Computed values

At the transition-state theory on rev-vdW-DF2//r2SCAN+rVV10 (no better than guessing on published processes) level, the initial uptake of HfCl4 after the inhibitor (dimethylamino)trimethylsilane (100 Pa; a layer with a one-molecule gap in each cell wherever it stays) on Cu2O(100) with 5.6 bridging OH per nm² (a model of copper's native oxide) versus amorphous SiO2 with 4.1 OH per nm² (precursor at 10 Pa) (remark: this method missed its lab check on sticking probabilities; first steps on ideal surfaces, not a film's selectivity; one patch of a glass that a learned potential made; the slab has a lower form; this approach missed its lab check on selectivity; uptake on SiO2 may be too high) shows a log10 of the uptake rate on oxidised Cu over that on SiO2 (150 °C) of 2.9.